Computed values

MgZnF4 [Cmmm], -1.5% biaxial strain in the (001) plane by PBE+D4 => computed smallest direct gap 4.851 eV
Al1 N4 Sc3 [C2/m], sheared by +2.25% between the [100] and [010] axes by r2SCANh => computed smallest direct gap 2.418 eV
Ge1 S6 Si1 Sn1 [Cc], -3% (001) biaxial strain, out-of-plane dimension fixed by r²SCAN => computed smallest direct gap 2.270 eV
O8 Si1 Ti3 [C2/m], in the unit cell of Sn3SiO8 by HSE06 => computed smallest direct gap 2.737 eV